formula, symmetry, theory, interband ε2 averaged over 800–2500 nm
CoNiSi4, P4/mmm, r²SCAN, 12
Co3Pt, Pmmn, r²SCAN, 44
IrBi2, Pnnm, r²SCAN+rVV10, 19
HfTi5, Immm, r²SCAN, 44
NiRu2PtAl4, R-3m, r²SCAN, 26
Ti4VCo5, P4/mmm, r²SCAN, 20
Ti3VGa2C2, P3m1, r²SCAN, 29
Hf2PdSb, P2_1/m, r²SCAN, 32